First-principles data

YRh2Ge2 in I4/mmm by DFT (r2SCAN) → net magnetization 0.00 Bohr magnetons per atom
NaHf3Pd5 in P4/nmm by r²SCAN+rVV10 → net magnetization 0.00 Bohr magnetons per atom
BiTeCl in P63mc by rev-vdW-DF2 → net magnetization 0.00 Bohr magnetons per atom
ThNiC2 in Amm2 by DFT (r2SCAN) → net magnetization 0.00 Bohr magnetons per atom